DFT results

Crystal	Space group	Theory	Result
tetragonal La₃AgAu₂	P4/mmm, no. 123	r2SCAN meta-GGA	density of states at the Fermi energy including spin-orbit interaction 0.74 per eV per atom
hexagonal EuCuBi	P6₃/mmc, no. 194	r²SCAN+rVV10	density of states at the Fermi energy including spin-orbit interaction 0.32 per eV per atom
trigonal Ba₂Au	P-3m1, no. 164	r²SCAN+rVV10	density of states at the Fermi energy including spin-orbit interaction 0.87 per eV per atom
cubic PdAuZn₂	Fm-3m, no. 225	r2SCAN meta-GGA	density of states at the Fermi energy including spin-orbit interaction 0.30 per eV per atom
monoclinic BaMg₉Au₃	C2/m, no. 12	r2SCAN meta-GGA	density of states at the Fermi energy including spin-orbit interaction 0.45 per eV per atom
Mg2Pt9Au	P4/mmm	r2SCAN meta-GGA	density of states at the Fermi energy including spin-orbit interaction 0.82 per eV per atom
tetragonal Y₄ZrSb₅	I4/m, no. 87	r²SCAN+rVV10	density of states at the Fermi energy including spin-orbit interaction 0.26 per eV per atom
tetragonal NbMoSn₄	I4/mcm, no. 140	r2SCAN meta-GGA	density of states at the Fermi energy including spin-orbit interaction 0.20 per eV per atom
orthorhombic Y₂Au₃In₅	Cmc2₁, no. 36	r2SCAN meta-GGA	density of states at the Fermi energy including spin-orbit interaction 0.28 per eV per atom
orthorhombic Ti₃TaZn₂	Pmmm, no. 47	r2SCAN meta-GGA	density of states at the Fermi energy including spin-orbit interaction 0.73 per eV per atom; cohesive energy per atom with spin-orbit coupling (SOC) 4.21 eV per atom
cubic ZrIrCuAl	F-43m, no. 216	r2SCAN meta-GGA	density of states at the Fermi energy including spin-orbit interaction 0.69 per eV per atom; cohesive energy per atom with spin-orbit coupling (SOC) 5.55 eV per atom
tetragonal HfZr₁₂Al₃	P4/mmm, no. 123	r2SCAN meta-GGA	density of states at the Fermi energy including spin-orbit interaction 0.96 per eV per atom; cohesive energy per atom with spin-orbit coupling (SOC) 5.44 eV per atom